Computed values

Ag2HgGeTe3S (P1) / PBEsol+D3(BJ) (remark: doubtful: it includes the strain energy of another functional's geometry) / excess enthalpy over a mechanical mixture of I-4 Ag2HgGeTe4 and I-4 Ag2HgGeS4: 11.16 meV atom⁻¹
AlSiTe (R-3m), sheet, 2 layers / DFT (LDA) / IP: 4.75 eV
In-Sn-Bi compound In3SnBi (C2/m), (100)-oriented surface, 11.4 Å film / DFT-HSE06 (remark: doubtful: it includes the strain energy of another functional's geometry) / E_surf: 0.30 J/m²
lanthanum nickel oxide (La4Ni3O8) (Fmmm) / DFT-r2SCAN / D(E) averaged from about 0.4 eV below to about 0.4 eV above EF: 0.220 states/eV per atom
W-Cr compound WCr5 (C2/m) / PET-OMat-S (machine-learned potential) / bulk modulus K: 226 GPa
silver gallium aluminum oxide (Ag2GaAlO4) (I-4) / MACE-MPA-0 (machine-learned potential) (remark: doubtful: the cell is unstable against strain in DFT) / C44: 18.48 GPa / ν_VRH: 0.414 / vL (polycrystal): 4.532 km s⁻¹ / shear sound speed (polycrystalline): 1.732 km s⁻¹ / Debye temperature from elastic constants: 244.4 K
W4Te5S3 (Cm) / DFT-HSE06 (remark: doubtful: it includes the strain energy of another functional's geometry) / excess enthalpy over a mechanical mixture of P63/mmc WS2 and P63/mmc WTe2: 32.61 meV atom⁻¹
Ga-Al compound Ga2Al (P4/mmm), (001)-oriented surface, 6.1 Å film / DFT-PBEsol / E_surf: 0.62 J/m²
Zr5Pb3Se (P63/mcm), neutral Zr-on-Pb antisite, 36-atom cell / DFT-r2SCAN / D(E) averaged from about 0.4 eV below to about 0.4 eV above EF: 0.535 states/eV per atom
Ni-Cu-Al compound Ni2Cu3Al3 (P-62m) / EAM (force field) / mean atomic volume: 14.0 Å³/atom
bismuth indium iron oxide (Bi2InFeO6) (R3), neutral V(O) center (4-fold site), 30-atom cell / DD-r2SCANH / theoretical widest band gap in the vicinity of the Fermi level: 1.714 eV / theoretical E_gap (HOMO-LUMO): 1.714 eV / total spin magnetic moment of the cell: 15 μB / largest atomic spin magnetic moment: 4.185 μB
Sr-Rh-Zn compound SrRh2Zn2 (Fmmm), Cd(Zn) center (5-fold site), 1 in 12 / DFT-HSE06 / D(E) averaged from about 0.4 eV below to about 0.4 eV above EF: 0.327 states/eV per atom
CdI2-type CaI2 / HSE12 / theoretical band gap: 5.08 eV; vs experiment: band gap 6.0 eV
Sn2PtSe6 (R-3), sheet, 1 layer / DFT (LDA) / ΔHf: -0.34 eV per atom
Se5S3 (P1) / r2SCAN+D3(BJ) / bulk modulus K: 14 GPa
zirconium tantalum selenide (Zr2TaSe6) (R-3) / rev-vdW-DF2 / mean atomic volume: 23.8 Å³/atom
Hf-Co-Au compound Hf3Co2Au3 (P-62m), Li(Au) center, 1 in 9 / DFT-r2SCAN / D(E) averaged from about 0.4 eV below to about 0.4 eV above EF: 0.587 states/eV per atom
scandium bismuth selenide (Sc5Bi4Se), (001)-cut slab, about 15 Å thick (on the ordered crystal's own axes), with In for the outermost Bi / DFT-r2SCAN / E_vac − EF: 4.61 eV
hafnium zirconium nitride (Hf5Zr2N7) (I4/mmm), Pb(Hf) center (site 1 of 3), 20% Pb / DFT-r2SCAN / mean dopant-site bond length (CN = 6): 2.705 Å / ΔV/V (per-atom volumes): 14.46 %
Pd-Al-In compound Pd6AlIn (Fm-3m) / r2SCAN+D3(BJ) / D(E) averaged from about 0.4 eV below to about 0.4 eV above EF: 0.692 states/eV per atom
YSnSe2O (Cmme), Zr substituting for Y, 1 in 6 / r2SCAN+D3(BJ) / D(E) averaged from about 0.4 eV below to about 0.4 eV above EF: 0.135 states/eV per atom
titanium tantalum niobium carbide (TiTaNb2C3) (R3m) / r2SCAN+D3(BJ) / D(E) averaged from about 0.4 eV below to about 0.4 eV above EF: 0.417 states/eV per atom
NbWSi2C4 (P3m1) / PET-OMat-S (machine-learned potential) / bulk modulus K: 202 GPa
Sc2Ge2Te5 (Cm), (010)-oriented surface, 5.8 Å film / DFT-HSE06 / theoretical band gap: 1.95 eV